GGA-PBEsol run on CuSnO₃ (R32) finished: volume per atom = 11.3 Å^3/atom